Calculated properties

CCSD(T)//ωB97X-D3(BJ) run on gas-phase dissociation SePhCl → SePh + Cl (remark: not checked against measurements) finished: BDE(0 K) = 2.47 eV
DD-PBE0 on HSE06 geometries run on α-aluminum(III) oxide, F–C defect pair (F_O–C_Al), charge +3, spin 1/2, about C1 symmetry, nucleus: O with 4 Al at 1.87 to 2.06 Å, 2.43 Å from the atom with the most spin finished: ¹⁷O isotropic hyperfine coupling constant = -25.0 MHz, ¹⁷O anisotropic HFCC A_aniso (A∥ = A_iso + 2A_aniso) = -24.8 MHz, Voronoi spin population of the atom = 0.140 electrons